Simulation summary

optB88-vdW//rev-vdW-DF2 run on CHCHCHCHCHCH on Rh(111) (remark: the same calculation in rev-vdW-DF2 missed its lab check) finished: energy of formation from CH4(g) and H2(g) = 4.96 eV
r2SCAN+rVV10//rev-vdW-DF2 run on BOC(CH3)(CHC(CH3)(O)) adsorbed on Ru(10-11) (remark: the same calculation in rev-vdW-DF2 missed its lab check) finished: E_f (vs. BH3(g), H2O(g), CH4(g), H2(g)) = 1.11 eV